First-principles data

At the rev-vdW-DF2 level, the reaction C2H5* → CH3* + CH2* on Si/Ti-terminated C54-TiSi2(131) (axes a < b < c) shows a C-C distance in the transition state (breaking bond) of 2.13 Å, a magnitude of the transition state's imaginary frequency (rigid slab) of 368 cm-1, a net Bader charge on the adsorbate in the transition state of -1.10 e and a zero-point correction to the forward barrier of -0.16 eV.

At the rev-vdW-DF2 level, scission of surface-bound CCHCO into surface-bound CHC and CO on Pt(111) shows a C-C distance in the transition state (breaking bond) of 2.21 Å, a magnitude of the transition state's imaginary frequency (rigid slab) of 485 cm-1, a net Bader charge on the adsorbate in the transition state of -0.27 e and a zero-point correction to the forward barrier of -0.10 eV.